r²SCAN+rVV10 predicts that C20H24CuN2O4 (P-1) has a site moments (N) of 0.05 μB and a site moments (Cu) of 0.65 μB.
r²SCAN gives monoclinic Mg8Rh2Zn (#12) a reflectance (450 nm) of 65 %, a reflectance (550 nm) of 67 %, a reflectance (633 nm) of 65 % and a reflectance (650 nm) of 64 %.
r²SCAN gives La6Sn3O2 (I4/mmm) a plasma frequency of 2.21 eV, a rms Fermi velocity of 3.27 ×10⁵ m/s, a resistivity times mean free path of 35.8 ×10⁻¹⁶ Ω m², a lowest plasma frequency of 1.01 eV, a highest plasma frequency of 2.61 eV and a resistivity times mean free path along best axis of 26.1 ×10⁻¹⁶ Ω m².
r²SCAN predicts that tetragonal ordered Sr0.5Ca0.5Sn (#123) has a formation energy of -0.66 eV/atom.
r²SCAN gives monoclinic CoRhSe4 (#14) a field gradient Vzz (Co) of -2.42 ×10²¹ V/m², a field gradient's asymmetry (Co) of 0.86, a quadrupole coupling size (Co) of 24.6 MHz, a highest NQR line (Co) of 4.85 MHz, a field gradient Vzz (Rh) of -4.19 ×10²¹ V/m² and a field gradient's asymmetry (Rh) of 0.46.
r²SCAN+rVV10 predicts that tetragonal AgMg2InSe4 (#121) has a gap slope with pressure of 53.0 meV/GPa, a calculated gap slope with log volume of -2.76 eV, a calculated least direct gap slope with log volume of -2.76 eV and a hydrostatic bulk modulus of 52.0 GPa.
r²SCAN+rVV10 gives monoclinic Rb2Tb2NpS6 (#12) a formation energy of -2.09 eV/atom.
r²SCAN gives monoclinic PdAu3Sn4 (#13) a formation energy of -0.15 eV/atom.